Simulation summary

Within detailed balance with unit sticking on optB88-vdW//rev-vdW-DF2, BH₂N(CH₃)₂* on Mo(110) (remark: the same calculation in rev-vdW-DF2 missed its lab check on binding energies) is found to have a log10 of the desorption rate constant in s⁻¹ (200 °C) of -7.2, a log10 of the desorption rate constant in s⁻¹ (300 °C) of -2.8 and a log10 of the desorption rate constant in s⁻¹ (400 °C) of 0.2.